Computed values

## Mg3ZnO4 (Pm-3m), +1% biaxial strain in the (001) plane
N12-SX results
computed band gap: 4.1 eV

## Cu2Al2SeS3 (C2)
B3PW91 results
computed smallest direct gap: 3.167 eV

## tetragonal HfCo₂Au (P4/mmm)
BLYP results
computed band gap: 0.0 eV

## tetragonal Hf₄PbGeAs₆ (I-42m)
rev-vdW-DF2 results
volume: 20 Å³ per atom

## In2Al2PSb3 (P3m1), on the lattice of In2Al2PAs3
PBEsol results
density of states within about 0.2 eV of the Fermi level: 0.143 states/eV per atom

## cubic Ti₃Ag (Pm-3n), (001) plane strained biaxially by -1%
EAM (force field) results
energy relative to the unstrained cell: 2.515 meV/atom
mean in-plane stress, positive in tension: -2.235 GPa

## MgHfAuZn (F-43m)
HSE06 results
lowest optical phonon at the zone centre (negative if imaginary): 95.57 cm⁻¹

## AgCu8 (I4/mmm), +2.4% biaxial strain in the (001) plane
PET-OMAD-S (machine-learned potential) results
energy relative to the unstrained cell: 3.221 meV/atom
mean in-plane stress, positive in tension: 1.596 GPa

## monoclinic HgTl₂PbCl₄ (C2/m)
HSE06 results
volume: 33 Å³ per atom

## tetragonal Zr₂Pt₂GaSb (I-42d)
HSE06 results
remark: without LO-TO splitting
highest zone-center phonon frequency: 240 cm⁻¹

## tetragonal GaAl₂As₃ (I-4m2), pressurized to 3 GPa
LDA results
volume: 22 Å³ per atom

## BeAg2SnTe3Se (P1)
PBEsol results
formation energy: -0.2 eV per atom